Simulation summary

Formula & Space group & Functional & Result \\
\hline
HfNbAu & P4/nmm & r²SCAN & ε$_2$^inter(3 eV) 22; ε$_2$^inter(5 eV) 13 \\
Y6Ag5In & Cmmm & r²SCAN & ε$_2$^inter(0.5 eV) 75; ε$_2$^inter(0.75 eV) 45; ε$_2$^inter(1 eV) 23; ε$_2$^inter(1.25 eV) 15; ε$_2$^inter(1.5 eV) 11; ε$_2$^inter(2 eV) 9.5 \\
La$_2$MgIr$_3$Si$_4$ & P$\bar{4}$m2 & r²SCAN & ε$_2$^inter(3 eV) 9.5; ε$_2$^inter(5 eV) 9.8 \\
Ni$_3$InAs & Pmmn & r²SCAN & ε$_2$^inter(0.5 eV) 88; ε$_2$^inter(0.75 eV) 39; ε$_2$^inter(1 eV) 25; ε$_2$^inter(1.25 eV) 22; ε$_2$^inter(1.5 eV) 20; ε$_2$^inter(2 eV) 14 \\